One triplet O2 molecule in amorphous ZrO2 (at one cell's bottleneck, centred 1.53 Å from the nearest atom of the undisturbed glass, closest contact O to Zr 2.12 Å) was studied in rev-vdW-DF2 on r2SCAN+rVV10 geometries (remark: not checked against measurements; a learned potential made the glass; bonds of the glass change; the search can miss sites where the gas takes an electron or reacts; for the intact gas, which may also react with the glass; the gas reacts beyond the saddle; a lower path may be missing), where its E_a for permeation (highest transition state on the easiest route through the glass vs. the free gas) equals 4.20 eV.

The etch step (*O)3Si(OH) + H2O(g) → (*O)2Si(OH)2 + *OH (H2O breaking the Si-O back bond, with a neighbouring group of the surface as the proton's relay) on non-crystalline SiO₂ with free OH at an areal density of 1.4 nm⁻² (scission of the 1.64 Å bond at the Si with starting Si-O bonds of 1.62, 1.64, 1.64 and 1.66 Å, in-plane cell area 1.45 nm²) was studied in HSE06-D3(BJ)//r2SCAN+rVV10 with a ωB97M-V cluster correction (remark: not checked against measurements; one patch of a glass that a learned potential made; one site of one small amorphous model; other bonds change too; the surface is metastable, as it has a lower form), where its ΔE_rxn from isolated reactants to product equals -0.98 eV.

gaseous Ni(SiClF2)(tmeda)Cl (tmeda: tetramethylethylenediamine) was studied in ωB97M-V//ωB97X-D3(BJ), where its lowest-energy spin multiplicity equals 1.

the gas-phase dissociative ionization of NbCl₅(thf) forming THF⁺ and neutral NbCl₅ plus 2 e⁻ (thf: tetrahydrofuran) was studied in r2SCAN-D4//ωB97X-D3(BJ) (remark: not checked against measurements), where its thermodynamic threshold (T = 0 K) equals 9.85 eV.